According to r2SCAN meta-GGA, Y₂(CN₂)₃ (yttrium carbodiimide) [R3̄c, no. 167] has a calculated bandgap energy of 4.4 eV.
According to r2SCAN+U, Ni4Nb2O9 [P-3c1] has a calculated bandgap energy of 3.0 eV.
At the HSE06 hybrid DFT level, Mg5Se4S [Cmc21] shows a calculated bandgap energy of 3.7 eV.
According to HSE06 hybrid DFT, BaCuInF7 [C2/c] has a calculated bandgap energy of 5.2 eV.
According to HSE06+D3, ZnIn₂GeN₄ [I4̄2m, no. 121] has a calculated bandgap energy of 1.7 eV.
According to DD-r2SCANH with spin-orbit coupling, Mg₂CdTe₃ [Cc, no. 9] has a calculated bandgap energy of 3.0 eV.
According to HSE06 hybrid DFT, MgS₂O₇ (magnesium pyrosulfate) [P1̄, no. 2] has a calculated bandgap energy of 7.9 eV.
According to DD-RSH-CAM with spin-orbit coupling, Ga₅As₃S₃ [Cm, no. 8] has a calculated bandgap energy of 2.5 eV.
At the HSE06+D3 level, Sb₂OSe₂ [C2/m, no. 12] shows a calculated bandgap energy of 1.2 eV.
At the HSE06 hybrid DFT level, Cu3In2GaTe6 [C2] shows a calculated bandgap energy of 1.1 eV.
At the an optimally tuned hybrid with spin-orbit coupling level, Li₂SrSiTe₄ [I4̄2m, no. 121] shows a calculated bandgap energy of 1.8 eV.
Experiment gives KTaO3 (Pm-3m) a band gap of 3.5 eV (perovskite, approximate). At the HSE06 hybrid DFT level, KTaO3 [Pm-3m] shows a calculated bandgap energy of 3.6 eV.
At the HSE06 hybrid DFT level, A-site-ordered spinel LiInCr₄S₈ shows a calculated bandgap energy of 1.7 eV.
At the r2SCAN meta-GGA level, Ti2SnO6 [P42/mnm] (no spin) shows a calculated bandgap energy of 2.0 eV.
At the HSE06 hybrid DFT level, ZnSnSbP [Cc, no. 9] shows a calculated bandgap energy of 0.8 eV.
According to HSE06 hybrid DFT, PtGeS [Pca2₁, no. 29] has a calculated bandgap energy of 1.4 eV.